Calculations on AlSbTeS2 (No. 36) with r²SCAN, static, by perturbation theory yield a static powder SHG coefficient of 13.37 pm/V and a max. static d_eff (all polarizations parallel) of 19.93 pm/V.